Simulation summary

Compound & Symmetry & Method & Result \\
\hline
Sc3Zr3In2 & Pmmm & r2SCAN & stiffness coefficient c$_{44}$ 68.0 GPa; stiffness coefficient c$_{55}$ 62.3 GPa; stiffness coefficient c$_{66}$ 58.2 GPa \\
triclinic SrCo$_{2}$(AsO$_{4}$)$_{2}$ & P$\bar{1}$, triclinic & r2SCAN+U & stiffness coefficient c$_{45}$ -2.1 GPa; stiffness coefficient c$_{46}$ -0.7 GPa; stiffness coefficient c$_{56}$ -4.8 GPa \\
alpha-Ta$_{3}$P & - & r2SCAN & stiffness coefficient c$_{16}$ -6.8 GPa \\
Sc2GaAl2 & Amm2 & r2SCAN & stiffness coefficient c$_{11}$ 130 GPa; stiffness coefficient c$_{12}$ 58.0 GPa; stiffness coefficient c$_{13}$ 52.0 GPa; stiffness coefficient c$_{22}$ 168 GPa; stiffness coefficient c$_{23}$ 55.2 GPa; stiffness coefficient c$_{33}$ 164 GPa \\
GaCr2VO6 & R3 & r2SCAN+U & stiffness coefficient c$_{15}$ 1.7 GPa \\
Mn2ZrO6 & C2/m & r2SCAN+U & stiffness coefficient c$_{11}$ 324 GPa; stiffness coefficient c$_{12}$ 81.6 GPa; stiffness coefficient c$_{13}$ 150 GPa; stiffness coefficient c$_{22}$ 444 GPa; stiffness coefficient c$_{23}$ 122 GPa; stiffness coefficient c$_{33}$ 301 GPa \\
orthorhombic SrTeSe$_{2}$ & Pmn2$_{1}$, orthorhombic & r2SCAN+rVV10 & stiffness coefficient c$_{44}$ 9.2 GPa; stiffness coefficient c$_{55}$ 25.7 GPa; stiffness coefficient c$_{66}$ 12.0 GPa \\
tetragonal Sc$_{5}$ZrNi$_{4}$ & P4/mmm, tetragonal & r2SCAN & stiffness coefficient c$_{11}$ 170 GPa; stiffness coefficient c$_{12}$ 70.1 GPa; stiffness coefficient c$_{13}$ 69.2 GPa; stiffness coefficient c$_{33}$ 150 GPa; stiffness coefficient c$_{44}$ 48.7 GPa; stiffness coefficient c$_{66}$ 41.2 GPa \\
Ag3Zn4 & P63/m & r2SCAN & stiffness coefficient c$_{11}$ 137 GPa; stiffness coefficient c$_{12}$ 90.1 GPa; stiffness coefficient c$_{13}$ 80.3 GPa; stiffness coefficient c$_{33}$ 162 GPa; stiffness coefficient c$_{44}$ 32.8 GPa \\
CeNiAl4 & Cmcm & r2SCAN & stiffness coefficient c$_{44}$ 64.3 GPa; stiffness coefficient c$_{55}$ 91.2 GPa; stiffness coefficient c$_{66}$ 70.8 GPa \\
monoclinic samarium oxide (Sm$_{2}$O$_{3}$) & C2/m, monoclinic & r2SCAN & stiffness coefficient c$_{46}$ 5.8 GPa \\
rhombohedral Sc$_{3}$CrO$_{6}$ & R$\bar{3}$, rhombohedral & r2SCAN+U & stiffness coefficient c$_{15}$ 10.3 GPa \\
orthorhombic V$_{5}$Si & Cmmm, orthorhombic & r2SCAN & stiffness coefficient c$_{11}$ 338 GPa; stiffness coefficient c$_{12}$ 143 GPa; stiffness coefficient c$_{13}$ 127 GPa; stiffness coefficient c$_{22}$ 298 GPa; stiffness coefficient c$_{23}$ 152 GPa; stiffness coefficient c$_{33}$ 329 GPa \\
monoclinic Y$_{3}$Zn$_{4}$Al$_{2}$ & C2/m, monoclinic & r2SCAN & stiffness coefficient c$_{11}$ 153 GPa; stiffness coefficient c$_{12}$ 44.4 GPa; stiffness coefficient c$_{13}$ 30.0 GPa; stiffness coefficient c$_{22}$ 163 GPa; stiffness coefficient c$_{23}$ 42.1 GPa; stiffness coefficient c$_{33}$ 147 GPa \\
monoclinic La$_{12}$Cu$_{6}$O$_{25}$ & C2, monoclinic & r2SCAN & stiffness coefficient c$_{11}$ 229 GPa; stiffness coefficient c$_{12}$ 110 GPa; stiffness coefficient c$_{13}$ 84.2 GPa; stiffness coefficient c$_{22}$ 241 GPa; stiffness coefficient c$_{23}$ 110 GPa; stiffness coefficient c$_{33}$ 232 GPa \\
monoclinic Bi$_{5}$Al$_{2}$O$_{12}$ & C2/m, monoclinic & r2SCAN & stiffness coefficient c$_{44}$ 59.6 GPa; stiffness coefficient c$_{55}$ 34.3 GPa; stiffness coefficient c$_{66}$ 64.3 GPa; stiffness coefficient c$_{15}$ 8.1 GPa; stiffness coefficient c$_{25}$ -1.9 GPa; stiffness coefficient c$_{35}$ -27.1 GPa \\